Calculated properties

At the r2SCAN+rVV10 level, WZ ZnO(0001) between (0001)-oriented rhenium plates with no voltage across them (8 cation planes thick, hcp Re strained to fit the film, single domain, planes counted from the interface that the polarization points away from) (remark: not checked against measurements; an interface reacted) shows a N(EF) in cation plane 1 of 0.034 per eV per cation, a N(EF) in cation plane 2 of 0.0080 per eV per cation, a N(EF) in cation plane 3 of 0.0046 per eV per cation, a N(EF) in cation plane 4 of 0.0026 per eV per cation, a N(EF) in cation plane 5 of 0.0015 per eV per cation and a N(EF) in cation plane 6 of 0.0017 per eV per cation.

At the r2SCAN+rVV10 level, the Ru/o-Hf0.5Zr0.5O2/Ru stack in short circuit ((111)-oriented Pca2_1 film, (0001)-oriented metal) (6 cation planes thick, ordered alloy, hcp Ru strained to fit the film, abrupt single-domain model, polarization counted from cubic fluorite, with Mo in place of all the outermost cations and 1 O added for each outermost cation at its top interface, polarized away from the top interface, planes counted from the interface that the polarization points away from) (remark: not checked against measurements) shows a N(EF) in cation plane 1 of 0.51 per eV per cation, a N(EF) in cation plane 2 of 0.013 per eV per cation, a N(EF) in cation plane 3 of 0.00042 per eV per cation, a N(EF) in cation plane 4 of 0.00029 per eV per cation, a N(EF) in cation plane 5 of 0.0050 per eV per cation and a N(EF) in cation plane 6 of 0.11 per eV per cation.

According to r2SCAN+rVV10, a polar Pca2_1 Hf0.5Zr0.5O2(001) slab between the O faces of two IrO2(100) electrodes shorted together (6 cation planes thick, ordered alloy, rutile IrO2 strained to fit the film, abrupt single-domain model, polarization counted from cubic fluorite, polarity named as it started, planes counted from the interface that the polarization points away from) (remark: not checked against measurements; the film distorted out of its phase) has a N(EF) in cation plane 1 of 0.052 per eV per cation, a N(EF) in cation plane 2 of 0.0030 per eV per cation, a N(EF) in cation plane 3 of 0.00028 per eV per cation, a N(EF) in cation plane 4 of 0.00021 per eV per cation, a N(EF) in cation plane 5 of 0.0029 per eV per cation and a N(EF) in cation plane 6 of 0.048 per eV per cation.

At the r2SCAN+rVV10 level, ferroelectric t-PbTiO3(001) (space group P4mm) between O-terminated IrO2(110) electrodes in short circuit (11 cation planes thick, ending in TiO2, rutile IrO2 strained to fit the film, abrupt single-domain model, planes counted from the interface that the polarization points away from) (remark: not checked against measurements; an electrode reconstructed) shows a N(EF) in cation plane 1 of 0.023 per eV per cation, a N(EF) in cation plane 2 of 0.0069 per eV per cation, a N(EF) in cation plane 3 of 0.00086 per eV per cation, a N(EF) in cation plane 4 of 0.00039 per eV per cation, a N(EF) in cation plane 5 of 4.1e-05 per eV per cation and a N(EF) in cation plane 6 of 3e-05 per eV per cation.

At the r2SCAN+rVV10 level, WZ Al0.75Y0.25N(0001) between (0001)-oriented hafnium plates with no voltage across them (thickness 8 cation planes, ordered alloy with minority-cation zigzag chains, hcp Hf at the film's in-plane lattice, single-domain, layers numbered from the interface with negative bound charge (P pointing away from it)) (remark: not checked against measurements; the electrode is strained by up to 5.0%; an interface reacted) shows a N(EF) in cation plane 1 of 0.17 per eV per cation, a N(EF) in cation plane 2 of 0.042 per eV per cation, a N(EF) in cation plane 3 of 0.0037 per eV per cation, a N(EF) in cation plane 4 of 0.00063 per eV per cation, a N(EF) in cation plane 5 of 0.00023 per eV per cation and a N(EF) in cation plane 6 of 0.0019 per eV per cation.

At the r2SCAN+rVV10 level, the Ru/o-ZrO2/Ru stack in short circuit ((111)-oriented Pca2_1 film, (0001)-oriented metal) (6 cation planes thick, hcp Ru strained to fit the film, abrupt single-domain model, polarization counted from cubic fluorite, with 1/2 O removed and 1/2 F added for each outermost cation at its top interface, polarized away from the top interface, planes counted from the interface that the polarization points away from) (remark: not checked against measurements) shows a N(EF) in cation plane 1 of 0.099 per eV per cation, a N(EF) in cation plane 2 of 0.0053 per eV per cation, a N(EF) in cation plane 3 of 0.00032 per eV per cation, a N(EF) in cation plane 4 of 0.00034 per eV per cation, a N(EF) in cation plane 5 of 0.0059 per eV per cation and a N(EF) in cation plane 6 of 0.12 per eV per cation.

According to r2SCAN+rVV10, a shorted capacitor of polar (Pca21) Hf0.5Zr0.5O2 (001) between Ta-ended TaC(111) electrodes (8 cation planes thick, ordered alloy, rock-salt TaC strained to fit the film, abrupt single-domain model, polarization counted from cubic fluorite, polarized from bottom to top, with one O moved from the film's outermost layer into the electrode at the top interface, one per 79 Å², neutral cell, planes counted from the interface that the polarization points away from) (remark: not checked against measurements; an electrode reconstructed; the defect may be spread over several sites) has a N(EF) in cation plane 1 of 0.19 per eV per cation, a N(EF) in cation plane 2 of 0.013 per eV per cation, a N(EF) in cation plane 3 of 0.00084 per eV per cation, a N(EF) in cation plane 4 of 7.7e-05 per eV per cation, a N(EF) in cation plane 5 of 3.8e-05 per eV per cation and a N(EF) in cation plane 6 of 0.00046 per eV per cation.

According to r2SCAN+rVV10, a shorted capacitor of polar (Pca21) Hf0.5Zr0.5O2 (001) between Ti-ended TiN(111) electrodes (8 cation planes thick, ordered alloy, rock-salt TiN strained to fit the film, single domain, polarization counted from cubic fluorite, with Sn in place of all the outermost cations at its top interface, polarized away from the top interface, planes counted from the interface that the polarization points away from) (remark: not checked against measurements; an interface reacted; the film became distorted at an interface) has a N(EF) in cation plane 1 of 0.046 per eV per cation, a N(EF) in cation plane 2 of 0.0043 per eV per cation, a N(EF) in cation plane 3 of 0.00050 per eV per cation, a N(EF) in cation plane 4 of 5.9e-05 per eV per cation, a N(EF) in cation plane 5 of 0.00018 per eV per cation and a N(EF) in cation plane 6 of 0.0040 per eV per cation.

At the r2SCAN+rVV10 level, a wurtzite-type Al0.67Sc0.33N(0001) capacitor with Si-terminated CoSi2(111) electrodes at zero bias (8 cation planes thick, ordered alloy with zigzag chains of the rarer cation, fluorite-type CoSi2 strained to fit the film, abrupt single-domain model, polarized from bottom to top, with one N vacancy in the outermost layer at the bottom interface, one per 83 Å², neutral cell, planes counted from the interface that the polarization points away from) (remark: not checked against measurements; an electrode reconstructed) shows a N(EF) in cation plane 1 of 0.018 per eV per cation, a N(EF) in cation plane 2 of 0.0015 per eV per cation, a N(EF) in cation plane 3 of 0.00019 per eV per cation, a N(EF) in cation plane 4 of 3.8e-05 per eV per cation, a N(EF) in cation plane 5 of 8.3e-05 per eV per cation and a N(EF) in cation plane 6 of 0.00056 per eV per cation.

At the r2SCAN+rVV10 level, a T-phase (P4mm) PbTiO3 (001) layer between two grounded Fe (001) contacts (thickness 17 cation planes, TiO2 on both faces, bcc Fe strained to fit the film, abrupt monodomain, plane 1 at the interface the polarization points away from) (remark: not checked against measurements) shows a N(EF) in cation plane 1 of 0.12 per eV per cation, a N(EF) in cation plane 2 of 0.0055 per eV per cation, a N(EF) in cation plane 3 of 0.0088 per eV per cation, a N(EF) in cation plane 4 of 0.00030 per eV per cation, a N(EF) in cation plane 5 of 0.011 per eV per cation and a N(EF) in cation plane 6 of 0.00035 per eV per cation.

At the r2SCAN+rVV10 level, the Pt(111)/wz-Al0.67Sc0.33N(0001)/Pt(111) heterostructure under short-circuit conditions (8 cation planes thick, ordered alloy with zigzag chains of the rarer cation, fcc Pt strained to fit the film, abrupt single-domain model, polarized from bottom to top, with one added N atom in the layer of cation plane 4 from the bottom, one per 55 Å², neutral cell, planes counted from the interface that the polarization points away from) (remark: not checked against measurements) shows a N(EF) in cation plane 1 of 0.023 per eV per cation, a N(EF) in cation plane 2 of 0.0047 per eV per cation, a N(EF) in cation plane 3 of 0.012 per eV per cation, a N(EF) in cation plane 4 of 0.066 per eV per cation, a N(EF) in cation plane 5 of 0.0090 per eV per cation and a N(EF) in cation plane 6 of 0.0018 per eV per cation.